[r2SCAN and r2SCAN+rVV10] ordered CdSe0.5S0.5 [P-4m2, tetragonal]: static relative permittivity = 9.4